{"formula": "interstitial H in amorphous Sn-Zn oxide (Sn:Zn = 1:1)", "case": "mean over samples", "xc": "DD-PBE0", "remark": "a learned potential made the glass; the activation energy is too high, to judge by measurements on In-Ga-Zn oxides", "long-range diffusion barrier relative to the most stable site, q = +1 [eV]": 1.28}
{"formula": "MoO2Cl2* on rutile GeO2(110) fluorinated with 5.6 on-top and 5.6 bridging F per nm²", "case": "undissociated, 0.93 molecules/nm²", "xc": "rev-vdW-DF2//r²SCAN+rVV10", "remark": "not checked against measurements; depends on the slab's thickness; at best metastable, as a reacted form is lower in r2SCAN+rVV10", "electronic adsorption energy ΔE_ads, exothermic negative [eV]": -0.36}
{"formula": "V at the (11-21)[1-100] symmetric tilt grain boundary in hcp Ru", "case": "substituting for Ru 1.9 Å from the boundary plane, one solute atom per 0.84 nm²", "xc": "DFT-r2SCAN", "remark": "this method missed its lab check", "energy change on moving the solute from a substitutional site in bulk Ru to the segregation site [eV]": -0.19}
{"formula": "otherwise clean Si(001)-2×1", "case": "reaction Ge2H5* → GeH2* + GeH3* (decomposition of an adsorbed fragment; the group's GeH3 moves to a surface Si atom that is bonded to its site, and its Ge atom bonds to a surface Si atom that is bonded to its site) at neighbouring atoms of two dimers in one row (Si-Ge2H5 and Si-H), 2.36 nm² cell", "xc": "HSE06-D3(BJ)//r²SCAN+rVV10", "remark": "r2SCAN+rVV10 missed its lab check on barriers; a state with two lone dangling bonds may have a lower, spin-polarized form; other bonds change too; the reference surface relaxed to a lower form", "activation energy Ea [eV]": 0.72}
{"formula": "densified form of amorphous SiO2", "case": "reaction Si-O + NH3 → Si-NH2 + H-O of one molecule with one Si-O bond, one bond chosen as representative, 1.62 Å long, coordination 4 O at the attacked Si and 2 Si at the leaving O, angle at that O 137°", "xc": "r²SCAN+rVV10", "remark": "the glass is a bond-switching model; other bonds change too; the attacked bond doesn't fully break", "ZPE correction to the reaction energy (from the gas-phase molecule and pristine glass) [eV]": 0.14}
{"formula": "isolated Al adatom on Au(111) under 1.5% biaxial tensile strain", "xc": "transition-state theory on RPBE with r²SCAN+rVV10's prefactor", "remark": "not checked against measurements; the adatom is metastable, as it's lower once it enters or rearranges the surface; only a scale, as the barrier is under 3 kT", "rate constant k_hop(100 °C) per path, easiest direction [s⁻¹]": 3.2e+11, "rate constant k_hop(250 °C) per path, easiest direction [s⁻¹]": 7.1e+11, "rate constant k_hop(400 °C) per path, easiest direction [s⁻¹]": 1.1e+12}
{"formula": "gaseous MoO2EtCl", "case": "name: chloro(ethyl)dioxomolybdenum", "xc": "G0W0@ωB97X-D3(BJ)//ωB97X-D3(BJ)", "remark": "not checked against measurements", "binding energy of occupied level 7, counted from the highest, with levels of like energy grouped [eV]": 13.6, "binding energy of occupied level 8, counted from the highest, with levels of like energy grouped [eV]": 14.2, "binding energy of occupied level 9, counted from the highest, with levels of like energy grouped [eV]": 14.4, "binding energy of occupied level 10, counted from the highest, with levels of like energy grouped [eV]": 14.6, "binding energy of occupied level 11, counted from the highest, with levels of like energy grouped [eV]": 15.0, "binding energy of occupied level 12, counted from the highest, with levels of like energy grouped [eV]": 15.4}
{"formula": "MgO (magnesium oxide)", "sg": "Fm-3m, No. 225", "case": "Sc atom occupying a Mg lattice site (Sc(Mg)), charge 0, spin 1/2, about D4h symmetry, nucleus: O with 6 Mg at 2.09 to 2.11 Å, 4.71 Å from the atom with the most spin, mean of 8 alike", "xc": "r²SCAN on HSE06 geometries", "remark": "a mean over unlike nuclei or directions; another electronic state than HSE06's; not a gapped ground state in this method; in a test radical the isotropic part was over 25% off the all-electron value", "isotropic hyperfine interaction with the oxygen-17 nucleus [MHz]": -6.98, "anisotropic part b of the ¹⁷O hyperfine interaction (A∥ = a_iso + 2b) [MHz]": -0.06}
{"formula": "ML HfOI2 (structure type: NbOI2)", "case": "structural relaxation initialized in a polar state", "xc": "DFT-PBEsol", "remark": "the same calculation in r2SCAN+rVV10 missed its lab check; it has no polar well", "metal off-centering along the M–O chain direction [angstrom]": 0.000}
{"formula": "hydrolysis of the Si–Br bond in Si(SiH3)3–Br (a cluster model of halogen-etched silicon) in aqueous solution", "case": "extra explicit H2O: 4, medium: pure water, mechanism: associative", "xc": "r²SCAN-D4/SMD//B3LYP-D4", "remark": "this method missed its lab check; no saddle was found, so a constrained structure stands in for it", "ΔG‡(TS1) vs. separated reactants (Si–O formation, 25 °C) [kJ/mol]": 37.9}
{"formula": "heavily O-doped 4H-SiC (P6_3mc) with 2.78% substitution on the Si sublattice (1.3×10²¹ cm⁻³)", "case": "dopants neutral and periodically repeated, site with 4 C nearest neighbours (hexagonal), cell held at the undoped r2SCAN lattice, Wyckoff site symmetry m, SOC off", "xc": "DFT-r2SCAN", "remark": "not checked against measurements; another form is close in energy, and other methods may prefer it", "energy shift upon doping of the lowest majority-spin level of the split conduction band minimum [eV]": 0.092, "percentage spectral weight in the lowest-lying majority-spin level of the split conduction band bottom [%]": 64, "doping-induced shift of the second-lowest majority-spin CBM sublevel [eV]": 0.316, "spectral weight of the second-lowest component of the split conduction band edge, spin majority [%]": 26}
{"formula": "reaction Ti(N(CH3)2)3(Cp)* + H* → Ti(N(CH3)2)2(Cp)* + HN(CH3)2* on N/Ti-terminated TiN(100)", "xc": "rev-vdW-DF2", "Ti–N distance in the transition state, breaking bond [angstrom]": 2.24, "nitrogen-hydrogen distance in the activated complex (bond being formed) [angstrom]": 1.46, "TS imaginary mode frequency with a frozen slab (absolute value) [cm-1]": 767, "net atomic Bader charges summed over the adsorbate in the transition state [e]": -0.09, "ZPE(TS) − ZPE(reactant state) [eV]": 0.05}
{"formula": "O_i point defect near the interface of a-HfO2 on a-InGaZn4O7", "case": "distance 0.3 Å into a-HfO2 from interface 2, bonding: 1 O (q = +2), 1 Hf + 1 In + 1 Zn (q = -2)", "xc": "DFT-HSE06", "remark": "one site in one model; includes a wider rearrangement of the stack; the defect moves or rebonds away from this site; not converged with the cell's size; its depth differs with its charge; this method missed its lab check; includes rebonding", "charge transition level above the a-InGaZn4O7 VBM for +1 → 0, at the fixed geometry of the initial charge state [eV]": 3.29, "reorganization energy in the final charge state, q = +1 → 0 [eV]": 1.62, "mass-weighted atomic displacement on charge capture or emission, ΔQ (+1/0) [amu^½ Å]": 32.9}
{"formula": "surface reaction cyclo[CH(O)CHCHCHCH](ads) → Cp(ads) + O(ads) on Ir(100)", "xc": "r²SCAN+rVV10//rev-vdW-DF2", "remark": "the same calculation in rev-vdW-DF2 missed its lab check", "transition-state energy relative to the adsorbed reactant [eV]": 0.76}
{"formula": "the gas-phase protolysis Sc(Me-amd)Cp2 + HCOOH → Sc(Me-amd)(HCOO)Cp + CpH", "case": "Me-amd: N,N'-dimethylacetamidinate", "xc": "ωB97M-V//ωB97X-D3(BJ)", "remark": "this method missed its lab check on transition metals' reaction enthalpies", "298 K reaction enthalpy [kJ/mol]": -39.8, "ΔG of reaction at 100 °C and 1 bar [kJ/mol]": -42.8, "ΔG of reaction at 200 °C and 1 bar [kJ/mol]": -43.7, "ΔG of reaction at 300 °C and 1 bar [kJ/mol]": -44.5, "ΔG of reaction at 400 °C and 1 bar [kJ/mol]": -45.2}
{"formula": "HfZrO4 (hafnium zirconium oxide)", "sg": "Pc, No. 7", "case": "N atom occupying an O lattice site (N(O)), O site, 2 Hf + 1 Zr neighbours at a mean 2.11 Å, net moment 1 μB at charge 0 and 0 μB at charge -1, metastable form at charge -1", "xc": "r²SCAN + one-dimensional multiphonon theory with HSE06 coupling", "remark": "one charge is never the lowest (negative U); the host also self-traps holes; from an extrapolated curve; other routes probably dominate; near or past the s-wave limit, so it only shows fast capture; such values missed their lab check badly, and real capture can be far faster", "hole capture cross section by direct multiphonon emission at 300 K for the defect in charge state -1 [cm²]": 5.6e-14}
{"formula": "SiC", "sg": "F-43m, No. 216", "case": "Si interstitial at the C-core Lomer dislocation, Burgers vector 1/2⟨110⟩, line along ⟨110⟩, glide plane (001), core structure: 5/7 ring, one defect per 12.3 Å of line", "xc": "HSE06 on r²SCAN geometries", "remark": "the same calculation in r2SCAN missed its lab check in Si; may be much too strong, as the cell's other dislocations add to the shear; an electronic state is unsure; the crystal between the cell's cores is strongly sheared", "binding energy to the dislocation (positive = attractive) at a Fermi level 0.34 eV above the VBM [eV]": 2.59, "binding energy to the dislocation (positive = attractive) at a Fermi level 2.18 eV above the VBM [eV]": 5.63}
{"formula": "reaction Si2Cl6* → 2 SiCl3* on Si-terminated tetragonal MoSi2(112) precovered with 16.9 Si per nm²", "case": "slab cell with a surface area of 1.24 nm²", "xc": "harmonic transition-state theory on r²SCAN+rVV10//rev-vdW-DF2", "remark": "the same calculation in rev-vdW-DF2 missed its lab check on clean surfaces' barriers; the surface itself rearranges; the layer rearranges into a lower form than its reference; the layer has a lower arrangement that the search missed; counts from the reactant's rearranged layer; a lower path, on which other bonds change too, may exist; DFT didn't follow the whole path; may be too fast, as any rise to the separated fragments isn't counted", "log10 kf(200 °C) in s⁻¹": 3.2, "log10 kf(300 °C) in s⁻¹": 4.9, "log10 kf(400 °C) in s⁻¹": 6.1}
{"formula": "amorphous In-Ga oxide (In:Ga = 1:5)", "case": "Ga atom (neighbours O at 1.78, 1.79 and 1.87 Å; nearest metal Ga at 2.73 Å; 1.78 Å from the defect) at an O vacancy with one H 3.9 Å away (charge 0; as H on metal; the missing O was bonded to 1 In and 2 Ga; the metals nearest to the vacant site are Ga at 1.8 Å, In at 1.8 Å, Ga at 2.3 Å, In at 3.3 Å and Ga at 3.5 Å)", "xc": "HSE06 on r²SCAN geometries", "remark": "a learned potential made the glass; this form is never the stable one in HSE06", "s contribution to the local spin moment in the PAW sphere [electrons]": 0.023, "p-orbital spin population in the atom's PAW sphere [electrons]": 0.052, "d-orbital spin population in the atom's PAW sphere [electrons]": 0.018}
{"formula": "fluorinated monoclinic HfO2(-111), with 18.3 F per nm²", "case": "surface Hf atom (bonded to 4 F and 4 O; 2.2 Å below the adsorbate-free surface's top heavy atom) beside intact adsorbed AsH3, coverage 0.76 per nm²", "xc": "PBEsol ΔSCF on r²SCAN+rVV10 geometries", "remark": "its lab check passed, but had no case like this; the surface is metastable, as it has a lower form; its calibration, in a metal, may not carry over; a bond of the surface opens; less sure for a transition metal in a compound", "Hf 4f7/2 BE (vs. E_vac of the adsorbate-free surface, one-point calibration to experiment) [eV]": 24.23}
{"formula": "Al", "sg": "Fm-3m, No. 225", "case": "P interstitial (P(i)), in 1 bar PH3 + 1 bar H2, provided no compound precipitates", "xc": "r²SCAN+rVV10 on rescaled r²SCAN geometries", "remark": "not checked against measurements", "log10 of the equilibrium concentration of dissolved P in atoms per host atom at 100 °C": -31.0, "log10 of the equilibrium concentration of dissolved P in atoms per host atom at 400 °C": -16.4, "log10 of the equilibrium concentration of dissolved P in atoms per host atom at 800 °C": -9.5}
{"formula": "the fcc Al(111) / 7 atomic planes of N-terminated rock-salt TaN(111) / fcc Al(111) junction", "case": "listed from the bottom up, matched at 16:13:16 surface cells, strained by up to 0.5%, each crystal's close-packed rows turned from the last one's by 14° then 14°, the two leads aligned", "xc": "DFT-r2SCAN", "remark": "this method missed its lab check; an idealized interface; a layer is distorted or partly rebuilt; counted to the lower form of the bare face", "work of adhesion of the interface between the lower Al and the TaN layer [J m⁻²]": 1.56}
{"formula": "clean (110) facet of NiAl", "case": "ordered monolayer of the sulfonic acid C8H18O3S (R-SO3H → RSO3* + ½ H2, R = octyl)", "xc": "r²SCAN+rVV10 on rev-vdW-DF2 geometries", "remark": "this kind of calculation missed its lab check", "surface coverage giving the lowest energy per molecule, out of 3.46 and 4.33 [molecules/nm²]": 4.33}
{"formula": "intermetallic Al3Zr", "sg": "Pm-3m, No. 221", "case": "N interstitial neighboring a Zr monovacancy (N(i)–V(Zr))", "xc": "DFT-r2SCAN", "remark": "not checked against measurements", "formation energy above that of the most favorable N site, at the Al-rich extreme where the formation energy of a native defect falls to zero [eV]": 0.00, "formation energy above that of the most favorable N site, at the Zr-rich extreme where the formation energy of a native defect falls to zero [eV]": 1.13, "formation energy relative to the most stable N site, at the midpoint of the chemical potential range [eV]": 0.31}